Computed values

4H-SiC slab with SiO2-covered polar surfaces, C atom (bonded to 1 C at 1.67 Å and 3 Si at 1.93 to 1.94 Å; bonded to the added C; 5.9 Å into the 4H-SiC from the interface at the C face (000-1) of 4H-SiC) at C on Si's site (charge 0; 6.4 Å into the 4H-SiC from the interface at the C face (000-1) of 4H-SiC) in a stack by HSE (remark: one small model of the interface) → C IAO charge (ground state) -0.76 e